Computed values

An N atom (in C4H13AlN; bonded to 3 C and Al) of the adsorbed product of the step O-H* + AlH3(NEtMe2) → O-AlH2(NEtMe2)* + H2 on α-Al2O3 (0001) (hydroxylated, bridging OH: 15.3 nm⁻²) (adsorption density 0.73 nm⁻²) was studied in HSE06 ΔSCF on r2SCAN+rVV10 geometries (remark: its lab check passed, but had no case like this; the product may have lower forms), where its core-level N 1s binding energy (from the vacuum level of the adsorbate-free surface, calibrated to one measured line) equals 404.50 eV.